The (101) surface of MoSi2-type Au2Al (I4/mmm) (6.2 Å film) was studied in r2SCAN+SOC, where its work function φ equals 4.69 eV.
Within PBEsol+DMFT, iron dititanate (FeTi₂O₅) (P1̄, No. 2) is found to have a maximum PM-phase persistent d-shell moment of 3.821 μB and a maximum equal-time d-shell moment of 3.860 μB.
Y₄Ga₂O (I4/mmm, No. 139) was studied in DFT-r2SCAN, where its electronic DOS in a window of about ±0.4 eV centered on the Fermi energy equals 0.463 states/eV per atom.
Within PBEsol+D3, BeCdSn₂As₄ (I4̄2m, No. 121) is found to have a computed band gap of 0.00 eV.
InGaAl₃P₅ (P1, No. 1) was studied in HISS, where its computed largest energy gap near the Fermi level equals 2.349 eV and its computed gap between the highest occupied and lowest unoccupied levels equals 2.349 eV.
Ba₆PdN (R3̄, No. 148) was studied in SCAN+rVV10, where its electronic DOS in a window of about ±0.4 eV centered on the Fermi energy equals 0.927 states/eV per atom.
Within DFT-HSE06, a (110) slab of BaSrPdAg (F4̄3m, No. 216) (10.8 Å film) (remark: doubtful: it includes the strain energy of another functional's geometry) is found to have a γ_surf of 0.40 J/m^2.
Within DFT-r2SCAN, a (110) slab of Ag₇In₃ (C2/m, No. 12) (8.1 Å film) is found to have a γ_surf of 0.86 J/m^2.